With r2SCAN meta-GGA, we obtain for AgBi3Ta12O36 [P1] a largest atomic moment of 0.41 μB and a magnetisation of 0.03 T.